Computed values

- HfO2 [Pca21], F on O's site next to F on O's site, charge -1, spin 1/2, on the O site with 3 Hf at a mean 2.10 Å and the O site with 4 Hf at a mean 2.18 Å, about C1 symmetry, nucleus: Hf with 6 O at 2.13 to 2.23 Å and 1 F at 2.30 Å, 3.31 Å from the atom with the most spin: HSE06 (remark: hardly checked against measurements for such a metal; this charge is never the stable one; the electron may be partly the host's own; the orbital term is left out, and may be large; the isotropic part lacks core polarization) A_iso(¹⁷⁷Hf) -29.1 MHz, axial part (A∥ − A_iso)/2 of the ¹⁷⁷Hf hyperfine tensor 2.34 MHz